DFT results

- MnGa2Se4 [P-42m], (001) surface, ending in half a plane of Mn over 2 Se: r2SCAN+rVV10 magnetic moment within the atomic spheres of the uppermost Mn atoms 4.10 μ_B
- SrRuO3 (monostrontium ruthenate) [P21/m], (001) facet, terminated by O over Sr: r²SCAN magnetic moment within the atomic spheres of the uppermost O atoms 0.52 μ_B, magnetic moment within the atomic spheres of the uppermost Ru atoms 0.81 μ_B
- MoCoP [Pnma], (210) facet, terminated by P over Mo: r²SCAN magnetic moment within the atomic spheres of the uppermost Co atoms 0.89 μ_B
- orthorhombic perovskite barium plutonate, (001) facet, terminated by 2 O over O: r²SCAN magnetic moment within the atomic spheres of the uppermost Pu atoms 3.35 μ_B